Calculated properties

At the HSE12s level, VCrB2 (Amm2) (at 5 GPa) shows a computed band gap of 0.00 eV. According to HSE, YAl2S3 (P-3m1, #164) has a computed band gap of 0.00 eV. At the HSE level, Ta3Se (Pm-3n, #223) shows a computed band gap of 0.00 eV. According to LDA, CdBe7S5Se3 (P3m1, #156) has a computed band gap of 1.76 eV. According to HSE12s, Ti3Pd5 (P4/mmm) (+1.6% biaxial strain in the (110) plane, other dimensions held) has a computed band gap of 0.00 eV. At the HSE level, Sr2TeH2 (I4/mmm, #139) shows a computed band gap of 2.37 eV. At the HSE level, RbKPtC2 (P3m1, #156) shows a computed band gap of 1.76 eV. According to PBE0-1/3, NaLi4NBr2 (R-3m, #166) has a computed band gap of 3.85 eV.